First-principles data

[r²SCAN] oxygen vacancy with 2 incorporated fluorine atoms near the interface of amorphous La2O3 on amorphous HfO2, 0.5 Å into the a-HfO2 from interface 1 (remark: one site in one model; a lower structure may be missing; includes a wider rearrangement of the stack; not checked against measurements): binding energy (positive if bound) relative to 2 separate atoms of interstitial F 5.8 Å into the amorphous HfO2 (Fermi level at mid-gap of amorphous La2O3) = 3.57 eV